{"compound": "Zr6InAl", "space_group": "P4/mmm", "method": "r2SCAN", "free-carrier plasma energy without interband screening [eV]": 3.38, "unscreened plasma energy (minimum over polarisation directions) [eV]": 3.29, "lowest plasmon frequency [eV]": 15.85, "solar absorptance αs (opaque) [%]": 38, "T_vis of a 10 nm film [%]": 20, "width of the hyperbolic region [eV]": 0.00}
{"compound": "tetragonal MnRh2Ir", "space_group": "I4/mmm", "method": "r2SCAN", "free-carrier plasma energy without interband screening [eV]": 4.51, "unscreened plasma energy (minimum over polarisation directions) [eV]": 2.32, "Q_LSP (−ε′/ε″) at 633 nm": 0.23, "solar absorptance αs (opaque) [%]": 29, "T_vis of a 10 nm film [%]": 9, "width of the hyperbolic region [eV]": 0.00}
{"compound": "tetragonal CePd2P2", "space_group": "I4/mmm", "method": "r2SCAN", "free-carrier plasma energy without interband screening [eV]": 3.83, "unscreened plasma energy (minimum over polarisation directions) [eV]": 3.69, "lowest plasmon frequency [eV]": 16.24, "solar absorptance αs (opaque) [%]": 50, "T_vis of a 10 nm film [%]": 31, "width of the hyperbolic region [eV]": 0.00}
{"compound": "hexagonal Y3CuGa2Al3", "space_group": "P-62m", "method": "r2SCAN", "free-carrier plasma energy without interband screening [eV]": 3.32, "unscreened plasma energy (minimum over polarisation directions) [eV]": 2.81, "lowest plasmon frequency [eV]": 14.29, "solar absorptance αs (opaque) [%]": 44, "T_vis of a 10 nm film [%]": 22, "width of the hyperbolic region [eV]": 0.00}
{"compound": "trigonal Zr3As2P", "space_group": "P-3m1", "method": "r2SCAN", "free-carrier plasma energy without interband screening [eV]": 4.99, "unscreened plasma energy (minimum over polarisation directions) [eV]": 4.54, "lowest plasmon frequency [eV]": 18.59, "solar absorptance αs (opaque) [%]": 44, "T_vis of a 10 nm film [%]": 37, "width of the hyperbolic region [eV]": 0.00}
{"compound": "monoclinic MgAg2Zn2", "space_group": "C2/m", "method": "r2SCAN", "free-carrier plasma energy without interband screening [eV]": 7.75, "unscreened plasma energy (minimum over polarisation directions) [eV]": 7.04, "lowest plasmon frequency [eV]": 9.52, "Q_LSP (−ε′/ε″) at 633 nm": 0.80, "solar absorptance αs (opaque) [%]": 22, "T_vis of a 10 nm film [%]": 19}
{"compound": "YTaN2", "space_group": "R-3m", "method": "r2SCAN", "free-carrier plasma energy without interband screening [eV]": 5.89, "unscreened plasma energy (minimum over polarisation directions) [eV]": 4.90, "lowest plasmon frequency [eV]": 14.73, "Q_LSP (−ε′/ε″) at 633 nm": 1.9, "solar absorptance αs (opaque) [%]": 25, "T_vis of a 10 nm film [%]": 47}
{"compound": "Sc3Co2Si7", "space_group": "Cmmm", "method": "r2SCAN", "free-carrier plasma energy without interband screening [eV]": 4.07, "unscreened plasma energy (minimum over polarisation directions) [eV]": 2.79, "lowest plasmon frequency [eV]": 18.11, "solar absorptance αs (opaque) [%]": 42, "T_vis of a 10 nm film [%]": 21, "width of the hyperbolic region [eV]": 0.00}
{"compound": "CeZn", "space_group": "Pm-3m", "method": "r2SCAN", "free-carrier plasma energy without interband screening [eV]": 3.38, "lowest plasmon frequency [eV]": 12.37, "Q_LSP (−ε′/ε″) at 633 nm": 0.16, "solar absorptance αs (opaque) [%]": 39, "T_vis of a 10 nm film [%]": 25, "average interband contribution to Im(ε) in the 800–2500 nm range": 39}
{"compound": "cubic Rh2ZnAl", "space_group": "Fm-3m", "method": "r2SCAN", "free-carrier plasma energy without interband screening [eV]": 6.19, "lowest plasmon frequency [eV]": 19.88, "Q_LSP (−ε′/ε″) at 633 nm": 0.06, "solar absorptance αs (opaque) [%]": 41, "T_vis of a 10 nm film [%]": 29, "average interband contribution to Im(ε) in the 800–2500 nm range": 14}
{"compound": "tetragonal Mg2Rh2Ge", "space_group": "P4/mbm", "method": "r2SCAN", "free-carrier plasma energy without interband screening [eV]": 4.79, "unscreened plasma energy (minimum over polarisation directions) [eV]": 3.82, "lowest plasmon frequency [eV]": 14.24, "solar absorptance αs (opaque) [%]": 46, "T_vis of a 10 nm film [%]": 29, "width of the hyperbolic region [eV]": 0.30}
{"compound": "orthorhombic SrNi6Cu6", "space_group": "Immm", "method": "r2SCAN", "free-carrier plasma energy without interband screening [eV]": 3.75, "unscreened plasma energy (minimum over polarisation directions) [eV]": 2.95, "lowest plasmon frequency [eV]": 8.87, "Q_LSP (−ε′/ε″) at 633 nm": 0.30, "solar absorptance αs (opaque) [%]": 37, "T_vis of a 10 nm film [%]": 27}